crystal; space group; system; method; remark; result
tetragonal SrRuO3; I4/mcm, No. 140; +3.6% strain along [100], no Poisson relaxation; MACE-MPA-0 (machine-learned potential); -; "strain energy per atom 10.74 meV atom⁻¹; longitudinal stress in uniaxial tension (+) or compression (−) 7.432 GPa"
Ga4TeSe2S; R3m; -2.25% uniaxial strain along [11-20], other dimensions held; PBE+D3(BJ); -; "strain energy per atom 4.023 meV atom⁻¹; longitudinal stress in uniaxial tension (+) or compression (−) -2.187 GPa"
scandium indium aluminum nitride (Sc4InAlN6); Cm, No. 8; shear strain of +1.8% between the [100] and [010] directions; PET-OMAD-S (machine-learned potential); -; "strain energy per atom 1.188 meV atom⁻¹; τ 1.944 GPa"
Ti4AlGeC2; P-6m2; +2.4% biaxial strain in the (0001) plane, other dimensions held; PET-OMat-S (machine-learned potential); -; "strain energy per atom 17.10 meV atom⁻¹; ⟨σ_∥⟩ (tension positive) 7.856 GPa"
intermetallic CaIn2; P63/mmc, No. 194; biaxially strained by +1.5% in the (10-10) plane; PET-OMat-S (machine-learned potential); -; "strain energy per atom 2.647 meV atom⁻¹; ⟨σ_∥⟩ (tension positive) 0.984 GPa"
niobium molybdenum arsenide (NbMoAs2); Pmm2, No. 25; biaxially strained by +1% in the (010) plane; PET-OMAD-S (machine-learned potential); -; "strain energy per atom 2.185 meV atom⁻¹; ⟨σ_∥⟩ (tension positive) 2.042 GPa"
h-ScN; P63/mmc; -3% uniaxial strain along [0001], other dimensions held; WC; doubtful: it includes the strain energy of another functional's geometry; strain energy per atom 16.48 meV atom⁻¹
In4Ga3P2As5; R3m; -1.2% biaxial strain in the (0001) plane; GGA-PBE; -; "strain energy per atom 2.937 meV atom⁻¹; ⟨σ_∥⟩ (tension positive) -1.464 GPa"
NiSi2; Fm-3m; +3.6% uniaxial strain along [001]; GFN1-xTB (tight binding); -; "strain energy per atom -1.516 meV atom⁻¹; longitudinal stress in uniaxial tension (+) or compression (−) -0.504 GPa"
Cd4 Hg2 Se1 Te5; P3m1, No. 156; biaxially strained by -2.4% in the (0001) plane; Stillinger-Weber (force field); -; "strain energy per atom 9.841 meV atom⁻¹; ⟨σ_∥⟩ (tension positive) -2.012 GPa"
Ge7 Si1; P3m1, No. 156; [0001] axis strained uniaxially by -1.5%; GGA-PBEsol; -; "strain energy per atom 2.214 meV atom⁻¹; longitudinal stress in uniaxial tension (+) or compression (−) -2.165 GPa"
cesium bismuth oxide (CsBiO3); Pm-3m, No. 221; [001] axis strained uniaxially by -0.8%; PET-OMat-S (machine-learned potential); -; "strain energy per atom 0.571 meV atom⁻¹; longitudinal stress in uniaxial tension (+) or compression (−) -1.341 GPa"
Sn3S5Se; P3m1; -0.75% biaxial strain in the (0001) plane; PBE+D3(BJ); -; "strain energy per atom 1.203 meV atom⁻¹; ⟨σ_∥⟩ (tension positive) -1.091 GPa"
Ru2PtNiGe4; Pm; +1.6% biaxial strain in the (001) plane; MACE-MPA-0+D3(BJ) (machine-learned potential); -; "strain energy per atom 5.543 meV atom⁻¹; ⟨σ_∥⟩ (tension positive) 3.651 GPa"
indium gallium phosphide (In2Ga3P5); R3m, No. 160; biaxially strained by -1.5% in the (0001) plane; PET-OMat-S (machine-learned potential); -; "strain energy per atom 4.824 meV atom⁻¹; ⟨σ_∥⟩ (tension positive) -2.302 GPa"
titanium hafnium niobium silicide (TiHf2NbSi4); Pmmm, No. 47; shear strain of +2.4% between the [010] and [001] directions; PET-OMat-S (machine-learned potential); -; "strain energy per atom 0.519 meV atom⁻¹; τ 0.339 GPa"
NiWO4; P2/c; -1.5% biaxial strain in the (001) plane; PET-OMat-S (machine-learned potential); -; "strain energy per atom 4.319 meV atom⁻¹; ⟨σ_∥⟩ (tension positive) -4.219 GPa"
2H-CuGaO2; P63/mmc; -0.8% biaxial strain in the (0001) plane; AM05; -; "strain energy per atom 1.126 meV atom⁻¹; ⟨σ_∥⟩ (tension positive) -2.034 GPa"
As1 Ca1 Na1 O4; Pnma, No. 62; biaxially strained by +4.5% in the (001) plane; GGA-PBE; doubtful; strain energy per atom 19.80 meV atom⁻¹
K1 Ni1 P1 S4; P42/mnm, No. 136; biaxially strained by +2% in the (001) plane; GGA-PBEsol; -; "strain energy per atom 3.529 meV atom⁻¹; ⟨σ_∥⟩ (tension positive) 1.148 GPa"
Ba3SnTi2O9; P4/mmm; +1% biaxial strain in the (100) plane; rigid-ion Morse (force field); -; "strain energy per atom 1.980 meV atom⁻¹; ⟨σ_∥⟩ (tension positive) 2.356 GPa"
indium aluminum sulfide (InAlS3); P63/mmc, No. 194; +1% strain along [11-20], no Poisson relaxation; LDA; -; "strain energy per atom 0.774 meV atom⁻¹; longitudinal stress in uniaxial tension (+) or compression (−) 1.230 GPa"
intermetallic NiFe; Cm, No. 8; biaxially strained by +2% in the (001) plane; PET-OMat-S (machine-learned potential); -; "strain energy per atom 5.828 meV atom⁻¹; ⟨σ_∥⟩ (tension positive) 4.010 GPa"
Tl2CdGeTe4; I-42m; +1% uniaxial strain along [001]; GGA-PBE; -; "strain energy per atom 0.428 meV atom⁻¹; longitudinal stress in uniaxial tension (+) or compression (−) 0.406 GPa"